K₄GeSiSe₆ (P1) | r2SCAN+rVV10 | hole mass (at 6° from [11−1]) 1.9 m_e | hole mass (at 14° from [1−11]) 4.4 m_e | hole mass (at 10° from [1−1−1]) 11 m_e
Zn₂Ag₃ (C2/m) | DFT (r2SCAN) | energy of formation -0.03 eV/atom